According to transition-state theory on HSE06-D3(BJ)//r2SCAN+rVV10, the reaction SiH3CH3(g) → SiH3* + CH3* (dissociative adsorption; SiH3 goes to the Si rest atom and CH3 to the Si adatom) at an adatom and the nearest rest atom (bare Si and bare Si) on clean Si(111)-2×2 with adatoms (simulation box cross-sectional area: 1.54 nm2) (remark: r2SCAN+rVV10 missed its lab check on barriers) has a log10 of the rate constant of crossing the barrier in s⁻¹ (from the adsorbed state, 800 °C) of 5.3 and a log10 of the rate constant of crossing the barrier in s⁻¹ (from the adsorbed state, 1000 °C) of 6.1.

At the transition-state theory on r2SCAN+rVV10 level, the reaction F* + H* → HF(g) (recombinative desorption) at the two atoms of one dimer (Ge-F and Ge-H) on otherwise H-passivated Si(001)-2×1 surface (slab model with a 2.36 nm² lateral cell) (remark: this method missed its lab check on barriers) shows a log10 of the rate constant of crossing the barrier in s⁻¹ (400 °C) of -0.1, a log10 of the rate constant of crossing the barrier in s⁻¹ (600 °C) of 3.0, a log10 of the rate constant of crossing the barrier in s⁻¹ (800 °C) of 4.9 and a log10 of the rate constant of crossing the barrier in s⁻¹ (1000 °C) of 6.2.

At the transition-state theory on ωB97M-V//r2SCAN+rVV10 level, the reaction O-TaCl4* + BEt3 → O-TaEtCl3* + BEt2Cl (ligand swap with a co-reactant; following O-H* + TaCl5 → O-TaCl4* + HCl; the grafted Ta is bonded to one O and one OH of the surface) on α-cristobalite SiO2(101) terminated by 4.9 non-geminal single silanol groups per nm² (slab model with a 1.63 nm² lateral cell) (remark: not checked against measurements; a higher saddle may lie on the way) shows a log10 of the rate constant of crossing the barrier in s⁻¹ (from the adsorbed state, 100 °C) of -3.4, a log10 of the rate constant of crossing the barrier in s⁻¹ (from the adsorbed state, 200 °C) of 0.0, a log10 of the rate constant of crossing the barrier in s⁻¹ (from the adsorbed state, 300 °C) of 2.2 and a log10 of the rate constant of crossing the barrier in s⁻¹ (from the adsorbed state, 400 °C) of 3.8.